Calculated properties

r2SCAN+rVV10 predicts that PH3 on the (101) surface of α-cristobalite SiO2 carrying 4.9 NH2 groups per nm² (associative (non-dissociative) adsorption at 0.61 nm⁻²) (remark: the surface is metastable, as it has a lower form) has a net Bader charge on the adsorbate of 0.02 e and a vacuum level shift on adsorption of 0.09 eV.
HSE06 ΔSCF on r2SCAN geometries predicts that an indium-on-gallium substitution neighboring interstitial lithium in wurtzite GaN [P63mc] (charge +1, atom: In with 4 N at 2.10 to 2.12 Å, part of the defect) (remark: such values missed their lab check, which had only other elements) has a core-level In 3d binding-energy shift (relative to In on Ga's site at charge 0) of 0.41 eV.
rev-vdW-DF2 on r2SCAN+rVV10 geometries gives single Hf adatom on a free-standing pristine 1T-PtS2 monolayer (remark: the same calculation in r2SCAN+rVV10 missed its lab check; at its deepest site the atom has taken the place of one Pt, which it pushed off) a binding energy (at its deepest site, against the free atom, positive if bound) of 8.05 eV.
GGA-PBEsol gives the band of the C-H stretch of CH2 bonded to C and N (the higher in wavenumber of 2 such; one mode per cell) at the reacting site after the step Ge-H* + Hf(NEtMe)4 → Ge-NEtMe* + HfH(NEtMe)3 on dimerized Ge(100) slab (2×1 reconstruction, one terminal H per dimer atom) (cell area 1.3 nm²) (remark: the product may have lower forms) a mean length of the stretching bonds of 1.110 Å.
RPBE predicts that the Σ5 (210)[001] symmetric tilt GB in CsCl-type RuAl with Co on Ru sites (solute concentration per unit boundary area: 0.84 nm⁻²) (remark: not checked against measurements; the functionals disagree on the sign) has a segregation energy from the same sort of site in bulk RuAl (negative if bound) (most stable site) of 0.04 eV.
r2SCAN+rVV10 gives antipolar orthorhombic (Pbca) HfO2 doped with 6.25 cat.% Ba, charge-compensated by oxygen vacancies on 3.12% of the O sites (lattice-matched to the polar phase's (001) plane under 0% biaxial strain, own minimum-energy orientation, cation disorder from a single Hf30Ba2O62 SQS) a mean Bader charge of Ba of 1.54 e, a mean Bader charge of Hf of 2.72 e and a mean Bader charge of O of -1.36 e.
RPBE on rescaled r2SCAN geometries gives the V_Al–F complex in Ta2AlC [P63/mmc] (F coordination: 2 Al + 2 Ta, incl. E_f(V_Al) vs. elemental Al, F source: HF, H2 released) (remark: not checked against measurements) a solution energy (without zero-point energy) of 2.56 eV and a solution energy (with zero-point energy from r2SCAN) of 2.51 eV.
HSE predicts that a vacancy of Se in zinc-blende ZnSe [F-43m] (in its lowest form at each charge) (remark: not checked against measurements) has a lowest principal value of the elastic dipole (positive if it expands the crystal) (charge 0) of -11.7 eV, a middle principal value of the elastic dipole (positive if it expands the crystal) (charge 0) of -11.7 eV and a highest principal value of the elastic dipole (positive if it expands the crystal) (charge 0) of -3.9 eV.
RPBE//r2SCAN+rVV10 gives the ligand transfer F* + SOCl2 → Cl* + SOFCl, which hands Cl to a top Li atom (originally bonded to 5 F) on LiF(100) (1.18 nm² cell) (remark: r2SCAN+rVV10 missed its lab check on barriers; a lower path may exist) an activation barrier (from the adsorbed state) of 1.10 eV, a transition-state energy (relative to the separated reactants) of 1.31 eV, a reverse barrier (from the adsorbed products) of 0.71 eV and an overall barrier (largest rise from any state to a later one, desorption included) of 1.31 eV.
r²SCAN gives a gallium-on-magnesium substitution in rock salt MgO (total magnetization (μB): 0 for q = +1, 1 for q = 0) (remark: one charge is never the lowest (negative U); from an extrapolated curve; such values missed their lab check) a relaxation energy (charge 0, from the geometry of charge +1) of 1.37 eV and a Huang Rhys factor (charge 0, from the geometry of charge +1) of 20.
HISS predicts that a strontium-on-hafnium substitution neighboring a vacant oxygen site in monoclinic HfO2 (at the O site with 3 Hf neighbors (average distance 2.08 Å), spin moment 0 μB in the +2 charge state and 1 μB in the +1 charge state, with the +2 charge state in a metastable structure) (remark: may be a broken-symmetry spin state; one charge is never the lowest (negative U); the host also self-traps holes; such values missed their lab check) has a vertical photoionization energy (hole release from charge +2) of 2.40 eV.
LAK on r2SCAN geometries predicts that an O atom (bonded to 1 In and 2 Ga; 2.52 Å from the defect) at an O vacancy holding one H (charge -1; as H on metal; the missing O was bonded to 1 In and 2 Ga; nearest metals Ga at 1.3 Å, Ga at 1.8 Å, In at 2.4 Å, Ga at 3.1 Å and Ga at 3.6 Å) in amorphous In-Ga oxide (In:Ga = 1:5) (remark: such values missed their lab check; a learned potential made the glass; the structure isn't a minimum in HSE06; it may ionize in a larger cell; metals trap two of the electrons, and in HSE06 such forms are almost never as stable as charge +1) has a quadrupole coupling C_Q of ¹⁷O of 3.89 MHz.
rev-vdW-DF2 gives CH3CHOH* → CH2CHOH* + H* on Pt(111) (remark: this method missed its lab check) an activation barrier from the adsorbed reactant of 0.73 eV.
r²SCAN predicts that Si-site W at the coincidence heterointerface of CoSi2(111) (Si termination) with Ru(0001) (solute coverage 1 atom per 0.86 nm², 7:13 coincidence cell, 5.2° rotation, Ru strained 2% and 2%) (remark: this method missed its lab check; an idealized interface, with no sites tried inside the Ru; the conductor would break within itself first) has a Rice-Wang change in the work of separation per solute atom (negative if embrittling) (solute on the Ru fracture surface) of 2.59 eV and a change in the work of separation per area (solute on the Ru fracture surface) of 0.48 J/m².
r²SCAN predicts that amorphous gallium zinc oxide (2:1 Ga:Zn) with one O replaced by N (O site, d(Ga–O) = 1.83, 1.84 Å and d(Zn–O) = 2.02 Å in the defect-free cell) (remark: a learned potential made the glass; not checked against measurements, and a related check on crystals missed; one site in one model) has a reaction energy of filling the O vacancy (negative if favourable) (from ½N2, charge 0 when empty and -1 when filled, Fermi level at the conduction band minimum) of 0.18 eV and a reaction energy of filling the O vacancy (negative if favourable) (from ½N2, charge +2 when empty and -1 when filled, Fermi level at the conduction band minimum) of -0.70 eV.
HSE predicts that W_Hf near the a-HfO2/a-InGaZn4O7 interface (0.6 Å from interface 1 in a-HfO2, coordinated by 5 O) (remark: one site in one model; this method missed its lab check) has an isotropic W-183 hyperfine coupling of the atom with the most spin (charge state +1) of -125.6 MHz.
PBEsol on r2SCAN geometries gives a gallium-on-carbon substitution in NbC [Fm-3m] (remark: not checked against measurements; the ideal crystal is unstable in this method) a solution energy (against bulk Ga and diamond) of 3.48 eV.
LAK on r2SCAN geometries gives GaAlAs2 (P-4m2) with Cd on 12.5% of the Ga sites (1.4×10²¹ cm⁻³) (ordered alloy, periodic array of neutral dopants, at the undoped r2SCAN lattice, no spin-orbit coupling) (remark: not checked against measurements) a shift on doping of the lowest level into which the conduction band edge splits of 0.064 eV, a spectral weight of the lowest level into which the conduction band edge splits of 49 %, a shift on doping of the second-lowest level into which the conduction band edge splits of 0.348 eV and a spectral weight of the second-lowest level into which the conduction band edge splits of 40 %.
binary-encounter-Bethe (BEB) theory on G0W0 levels//ωB97X-D3(BJ) gives gaseous SnCl4(NH3) (name: amminetetrachlorotin) (remark: not checked against measurements) a total electron-impact ionization cross section at 12 eV of 0.196 Å², a total electron-impact ionization cross section at 15 eV of 3.04 Å², a total electron-impact ionization cross section at 20 eV of 8.00 Å², a total electron-impact ionization cross section at 30 eV of 14.6 Å², a total electron-impact ionization cross section at 50 eV of 19.7 Å² and a total electron-impact ionization cross section at 70 eV of 20.4 Å².
RPBE on r2SCAN geometries gives the recoil ejection of CH from the surface of diamond(100)-(2×1), with one H on each dimer atom (kick along the outward normal to the group CH as a whole, which has 3 C-C bonds to the surface and whose C lies 1.01 Å below the highest atom, 1.01 nm² cell at 0 K) (remark: the same calculation in r2SCAN missed its lab check on differences between elements' cohesive energies) a frozen-atom removal energy (to take neutral CH far away with every atom frozen) of 11.06 eV.
DD-PBE0 on HSE06 geometries predicts that a germanium-on-phosphorus substitution in zinc blende InP (charge 0, spin 1/2, about C1 symmetry, nucleus: P with 4 In at 2.56 to 2.58 Å, 4.19 Å from the atom with the most spin) (remark: sensitive to the k-mesh) has a net spin on the atom (in its Voronoi cell) of 0.068 electrons.
r²SCAN predicts that a free-standing 0.71 nm thick (001) film of TiSi2 [Cmcm] (4 atomic layers, 300 K, current along [100], by projection on atomic spheres) has a share of the ballistic conductance (layer 1 from the top, Ti/Si) of 27.7 % and a share of the ballistic conductance (layer 2 from the top, Ti/Si) of 22.3 %.
transition-state theory on HSE06-D3(BJ)//r2SCAN+rVV10 gives the reaction CH3* + H* → CH4(g) (recombinative desorption) at two bonded surface atoms (Ga-CH3 and As-H) on otherwise clean GaAs(110), strained by +1.5% in its plane (1.39 nm² cell) (remark: r2SCAN+rVV10 missed its lab check on barriers; a higher saddle may lie on the way) a log10 of the rate constant of crossing the barrier in s⁻¹ (400 °C) of 1.2, a log10 of the rate constant of crossing the barrier in s⁻¹ (550 °C) of 3.3 and a log10 of the rate constant of crossing the barrier in s⁻¹ (700 °C) of 4.9.
r2SCAN ΔSCF on r2SCAN+rVV10 geometries gives a C atom (in a molecule with no bond to the surface; bonded to 3 H and Si; one of 2 alike) of intact adsorbed SiMe2(NMe2)2 on amorphous Si3N4 with NH2 and NH surface densities of 4.3 and 4.3 nm⁻², respectively (surface concentration Γ = 0.86 nm⁻²) (remark: its lab check passed, but had no case like this; one small patch, and a learned potential made the glass; the surface is metastable, as it has a lower form) a core-level C 1s binding energy (from the vacuum level of the adsorbate-free surface, calibrated to one measured line) of 289.01 eV.
RPBE gives F diffusion along the Σ7 (21-30)[0001] symmetric tilt grain boundary in hcp Ru (remark: the same calculation in r2SCAN missed its lab check) a segregation energy from its most stable site in bulk Ru (negative if bound) of -2.00 eV.
r2SCAN+rVV10//rev-vdW-DF2 gives the BH3* + Br* → BH2* + HBr* step on the (110) surface of W (remark: the same calculation in rev-vdW-DF2 missed its lab check; a lower path, on which other bonds change too, may exist) an activation barrier from the separately adsorbed reactants of 2.97 eV.
HSE predicts that interstitial fluorine in zinc blende ZnS [F-43m] (remark: a lower state may be missing; this method missed its lab check) has a highest stable charge of 1 e and a lowest stable charge of -1 e.
transition-state theory on r2SCAN+rVV10 gives the reaction AsH2C(CH3)3(g) → AsHC(CH3)3* + H* (dissociative adsorption) at two atoms of one trimer (bare As and bare As) on clean (111)B surface of InAs with 2×2 reconstruction (1.92 nm² surface cell) (remark: this method missed its lab check on barriers) a log10 of the rate constant of crossing the barrier in s⁻¹ (from the adsorbed state, 400 °C) of -0.8, a log10 of the rate constant of crossing the barrier in s⁻¹ (from the adsorbed state, 550 °C) of 1.7 and a log10 of the rate constant of crossing the barrier in s⁻¹ (from the adsorbed state, 700 °C) of 3.4.
PBE0-D3(BJ)//ωB97X-D3(BJ) predicts that the reactant complex of the gas-phase ligand exchange AlH(CH3)2 + SiH(CH3)3 → AlH2(CH3) + Si(CH3)4 (singlet) (remark: not checked against measurements) has an enthalpy at 298 K relative to the separated reactants of -38.4 kJ/mol.
r2SCAN on HSE06 geometries predicts that a fluorine-on-oxygen substitution neighboring an iron-on-gallium substitution in β-Ga2O3 (charge +1, spin 5/2, on the O site with 3 Ga at a mean 1.91 Å and the Ga site with 6 O at a mean 2.00 Å, about C1 symmetry, nucleus: O with 3 Ga at 1.87 to 2.12 Å and 1 Fe at 1.98 Å, 1.98 Å from the atom with the most spin) (remark: in a test radical the isotropic part was over 25% off the all-electron value) has an isotropic ¹⁷O hyperfine coupling a of -14.6 MHz and an axial ¹⁷O hyperfine coupling b (A∥ = a + 2b) of -3.72 MHz.
r2SCAN on HSE06 geometries predicts that a chromium-on-titanium substitution in tetragonal SrTiO3 [I4/mcm] (charge +1, spin 1/2, about C1 symmetry, nucleus: O with 1 Ti at 1.83 Å, 1 Cr at 2.11 Å and 4 Sr at 2.70 to 2.77 Å, 2.11 Å from the atom with the most spin) (remark: some of the distortion may be the host's own; in a test radical the isotropic part was over 25% off the all-electron value) has an isotropic ¹⁷O hyperfine coupling a of -2.88 MHz and an axial ¹⁷O hyperfine coupling b (A∥ = a + 2b) of -1.58 MHz.
r²SCAN predicts that Sn substituting for Al at the (112)[1-10] symmetric tilt grain boundary in θ-CuAl2 (most stable site, one solute atom per 0.83 nm²) has a shortest Sn-Cu distance from the solute of 2.56 Å, a shortest Sn-Al distance from the solute of 2.74 Å and a Voronoi volume of the Sn solute of 19.2 Å³.